Simulation summary

K4ThMo4O16 (I41/a) / DFT (r2SCAN) / electron DOS effective mass: 2.5 m_e / CB effective density of states at 300 K: 1e+20 cm⁻³ / energy of the next conduction band above the lowest one: 0.09 eV / effective hole mass: 25 m_e / DOS effective mass m*_DOS (holes): 19 m_e / hole effective density of states (Nv) at 300 K: 2e+21 cm⁻³
LiMgPtGe (F-43m) / DFT (r2SCAN) / Pt 5d partial density of states at the Fermi level per eV per Pt atom: 0.25 / Ge 4s partial density of states at the Fermi level per eV per Ge atom: 0.059 / Ge 4p partial density of states at the Fermi level per eV per Ge atom: 0.58